Pb6SSe3Te2 (C2/m) by PBEsol => Debye temperature from elastic constants 199.3 K